With r2SCAN, we obtain for SrCo2PtO6 (C2/m, monoclinic) an enthalpy of formation of -1.6 eV/atom.
With PBEsol, we obtain for BaSn3 (P63/mmc) an enthalpy of formation of -0.5 eV/atom. As measured, it has a formation enthalpy of -46.5 kcal/mol (298 K).